First-principles data

beta-MoSi2 in P6_222, Ti interstitial (Ti_i)
functional: DFT-HSE06
shortest Ti–Si separation, defect charge +2: 2.20 Å
shortest Ti–Si separation, defect charge 0: 2.22 Å